Computed values

Crystal  Space group  Theory  Energy of formation [eV per atom]
Mo6Nb5Zr  Immm, orthorhombic  DFT (r2SCAN)  -0.08
cubic perovskite O3SrTc  -  DFT (r2SCAN)  -2.42
Ba2MoN3  P-1, triclinic  DFT (r2SCAN)  -1.04
FeHfRuSn  F-43m, cubic  DFT (r2SCAN)  -0.34
MgPd9Sb2  P4/mmm, tetragonal  DFT (r2SCAN)  -0.43
PtRh2Ru  I-4m2, tetragonal  DFT (r2SCAN)  0.01
Ba4Cu3Ga  Pmm2  DFT (r2SCAN)  -0.09
Y4FeB14  P4/mnc  DFT (r2SCAN)  -0.64